1. free-standing (0001) film of 8 cation layers cut from hexagonal (P-3m1) La₂O₃, indexed with a = 3.9 Å, b = 3.9 Å, c = 6.1 Å, no adsorbates: r2SCAN+rVV10 (remark: not checked against measurements) cation layer 1–2 spacing (surface layer = 1, avg. of both sides) 2.988 Å, cation layer 2–3 spacing (surface layer = 1, avg. of both sides) 3.098 Å, cation layer 3–4 spacing (surface layer = 1, avg. of both sides) 2.985 Å, cation layer 4–5 spacing (surface layer = 1, avg. of both sides) 3.097 Å
2. a free-standing (0001) film of 10 cation layers cut from wurtzite (P63mc) ZnO, 2×2 cell, with 2 × (OH⁻ added on the positive face and H⁺ added on the negative face) per 36 Å² cell: r2SCAN+rVV10 (remark: not checked against measurements) interlayer spacing between cation layers 1 and 2 (numbered from the positively polarized surface) 2.622 Å, interlayer spacing between cation layers 2 and 3 (numbered from the positively polarized surface) 2.601 Å, interlayer spacing between cation layers 3 and 4 (numbered from the positively polarized surface) 2.606 Å, interlayer spacing between cation layers 4 and 5 (numbered from the positively polarized surface) 2.606 Å, interlayer spacing between cation layers 5 and 6 (numbered from the positively polarized surface) 2.607 Å, interlayer spacing between cation layers 6 and 7 (numbered from the positively polarized surface) 2.605 Å